- non-crystalline In–Ga–Zn oxide with [In]:[Ga]:[Zn] = 5:1:3, In atom (with a share of the trapped electrons; neighbours O at 2.11, 2.34, 2.43 and 2.64 Å; nearest metal In at 2.97 Å; 1.62 Å from the defect) at an O vacancy holding one H (charge -1; as H on metal; the missing O was bonded to 3 In and 1 Zn; nearest metals In at 1.6 Å, In at 2.0 Å, Zn at 2.1 Å, In at 2.7 Å and In at 3.4 Å): LAK ΔSCF on r2SCAN geometries (remark: not checked against measurements; a learned potential made the glass; it may ionize in a larger cell; metals trap two of the electrons, and in HSE06 such forms are almost never as stable as charge +1; without the cell's charged background, about 0.2 eV higher per unit of positive charge) core-electron binding energy shift ΔCEBE of In 3d from the In mean in the defect-free film 0.03 eV
- non-crystalline In–Ga–Zn oxide with [In]:[Ga]:[Zn] = 2:1:3, In atom (with a share of the trapped electrons; neighbours O at 2.09, 2.13, 2.30 and 2.39 Å; nearest metal Zn at 2.49 Å; 4.04 Å from the defect) at interstitial H (charge -1; as a hydroxyl; nearest metals In at 2.3 Å, In at 2.5 Å, Zn at 2.5 Å, Zn at 2.6 Å and Zn at 2.7 Å): r2SCAN ΔSCF (remark: not checked against measurements; a learned potential made the glass; metals trap two of the electrons, and in HSE06 such forms are almost never as stable as charge +1; without the cell's charged background, about 0.2 eV higher per unit of positive charge) core-electron binding energy shift ΔCEBE of In 3d from the In mean in the defect-free film -0.62 eV
- amorphous In-Ga-O with In:Ga = 2:1, In atom (with a share of the trapped electrons; neighbours O at 2.07, 2.16, 2.33 and 2.63 Å; nearest metal In at 2.94 Å; 2.13 Å from the defect) at interstitial H (charge -1; as a hydroxyl; nearest metals In at 2.1 Å, In at 2.4 Å, In at 2.4 Å, In at 2.7 Å and In at 2.8 Å): HSE06 ΔSCF on r2SCAN geometries (remark: not checked against measurements; a learned potential made the glass; the structure isn't a minimum in HSE06; it may ionize in a larger cell; metals trap two of the electrons, and in HSE06 such forms are almost never as stable as charge +1; without the cell's charged background, about 0.2 eV higher per unit of positive charge) core-electron binding energy shift ΔCEBE of In 3d from the In mean in the defect-free film -0.63 eV
- non-crystalline In–Ga–Zn oxide with [In]:[Ga]:[Zn] = 3:2:1, In atom (with a share of the trapped electrons; neighbours O at 2.13, 2.13 and 2.18 Å; nearest metal Zn at 3.04 Å; 1.7 Å from the defect) at an O vacancy (charge 0; the missing O was bonded to 2 In, 1 Ga and 1 Zn; nearest metals In at 1.7 Å, Ga at 1.8 Å, Zn at 2.2 Å, In at 2.4 Å and In at 3.4 Å): LAK ΔSCF on r2SCAN geometries (remark: not checked against measurements; a learned potential made the glass) core-electron binding energy shift ΔCEBE of In 3d from the In mean in the defect-free film -0.30 eV